Calculated properties

HfTiGeSi3 (space group No. 5), uniaxially strained by +1% along [100] by GGA-PBEsol → lattice parameter along the a axis 4.987 Å, b lattice parameter 8.435 Å, unit-cell edge length c 5.025 Å, calculated density 6.931 g/cm³, mean nearest-neighbor separation 2.597 Å, shortest center-to-vertex distance in the Ge coordination polyhedron 2.593 Å
Pb4GeSeTe4 (space group No. 160) by GGA-PBEsol → lattice parameter along the a axis 4.419 Å, unit-cell edge length c 54.69 Å, calculated density 8.030 g/cm³, mean nearest-neighbor separation 3.076 Å